DFT results

## CoZr2 [I4/mcm, no. 140], Sc_Zr center, 1 out of 16
DFT-PBEsol results
energy of substitution: 0.14 eV

## Te4Ti (110) surface [P4/mcc, no. 124], d_slab = 13.7 Å
mBEEF results
remark: doubtful: it includes the strain energy of another functional's geometry
surface energy per unit area: 0.13 J/m²

## NiPt4RuSi4 [Pm, no. 6]
DFT-r2SCAN results
atomic volume: 14.3 A^3/atom

## GaSF [P3m1], sheet, 1 layer
PBEsol+D3+SOC results
remark: doubtful
conduction band minimum below the vacuum level: 3.61 eV

## LuN3W [C2/c, no. 15]
SevenNet-l3i5 (machine-learned potential) results
polycrystalline shear modulus in the Voigt-Reuss-Hill approximation: 39.38 GPa
Young's modulus (Voigt–Reuss–Hill average): 105.5 GPa
highest Γ-point phonon frequency of the simulation cell: 945.8 cm-1
Poisson's ratio from the Hill-averaged bulk and shear moduli: 0.340
v_L (polycrystal): 4.312 km/s
speed of sound (shear waves, polycrystal): 2.125 km/s

## Zr6CoAs2 [P31m]
DFT-r2SCAN results
cell parameter a: 7.508 Å
cell parameter along the c axis: 3.568 Å

## Co3Ga4 (0001) surface [R-3m, no. 166], d_slab = 12.8 Å
DFT-r2SCAN results
density of electronic states g(E) within roughly 0.2 eV on either side of the Fermi level: 0.648 states/eV per atom

## Ag2Mg2Sn2Sr (10-10) surface [R-3m, no. 166], d_slab = 5.4 Å
DFT-r2SCAN results
surface energy per unit area: 0.86 J/m²

## SiSr2 (110) surface [Pnma, no. 62], d_slab = 6.4 Å
PBEsol+D3(BJ) results
E_vac − E_F: 1.02 eV

## B3Os2 [P6_3/mmc, no. 194]
PET-MAD-S 1.6 (machine-learned potential) results
formation energy per atom: -0.29 eV atom⁻¹

## RuAgCu2, (11-20) film, about 8 Å thick, with Rh for the outermost Ag
DFT (LDA) results
density of electronic states g(E) within roughly 0.2 eV on either side of the Fermi level: 0.890 states/eV per atom

## Zr2Si [I4/mcm]
r²SCAN+SOC results
density of electronic states g(E) within roughly 0.4 eV on either side of the Fermi level: 0.529 states/eV per atom

## Cu3Ni (100) surface [I4/mmm, no. 139], d_slab = 8.9 Å
PET-OMat-S (machine-learned potential) results
surface energy per unit area: 1.83 J/m²

## Ca4NiS6 [R-3c, no. 167]
DFT-HSE06 results
atomic volume: 21.3 A^3/atom

## IrNi3Se8 [P-3m1, no. 164]
vdW-DF-cx results
remark: doubtful: it includes the strain energy of another functional's geometry
formation energy per atom: -0.30 eV atom⁻¹

## Fe4MnSc [F-43m, no. 216], Ru_Fe center, 1 out of 16
DFT-PBEsol results
density of electronic states g(E) within roughly 0.4 eV on either side of the Fermi level: 1.029 states/eV per atom
near-E_F spin polarization: 24.88 %
net spin magnetization integrated over the cell: 37.63 Bohr magnetons
max. atomic spin moment m_s: 3.283 Bohr magnetons